Simulation summary

DFT-LDA gives MnFe2Ni3 (P4/mmm) a net magnetic moment of 1.78 μB/atom.
DFT (PBEsol) predicts that Sr2ZrAlO6 (Fm-3m) has a formation energy of -3.02 eV/atom.
r2SCAN meta-GGA gives half-Heusler ZrCoAs a calculated band gap of 1.36 eV.
SevenNet-0 (machine-learned potential) predicts that Ca2CoZnO2Se2 (P3m1) (remark: not the ground state) has a lowest optical phonon at the zone centre (negative if imaginary) of 51.34 cm⁻¹.
HSE06 hybrid DFT predicts that VS2 (P63mc) has a net magnetic moment of 0.33 μB/atom.
DFT (PBEsol) predicts that Hf2N2S (P63/mmc) has a mean electron effective mass of 0.44 m_e.
DFT (PBEsol) predicts that GeTiO4 (C2221) has a calculated smallest direct gap of 4.383 eV.
SevenNet-0 (machine-learned potential) predicts that ZrTa2Al4 (I4/mmm) has a lowest optical phonon at the zone centre (negative if imaginary) of 26.82 cm⁻¹.
DFT (PBEsol) gives In7AlP8 (F-43m) a lowest optical phonon at the zone centre (negative if imaginary) of 51.54 cm⁻¹ and a birefringence (extraordinary less ordinary index) of 0.000.
DFT (PBEsol) gives La2YSnN (P4/mmm) a lowest optical phonon at the zone centre (negative if imaginary) of 79.16 cm⁻¹.
rigid-ion Morse (force field) predicts that LiNbO3-type ZnGeO3 (R3c) (-1% uniaxial strain along [11-20]) has a volume of 9.4 Å³/atom.
optB86b-vdW predicts that Ti4Ag (I4/mmm) has a density of states within about 0.2 eV of the Fermi level of 1.290 states/eV per atom.